DFT results

luzonite Ga3AlAs4, iron interstitial defect, an ordered alloy / HSE / shortest Fe–As bond length, q = +2: 2.49 angstrom / shortest Fe–Ga bond length, q = +1: 2.56 angstrom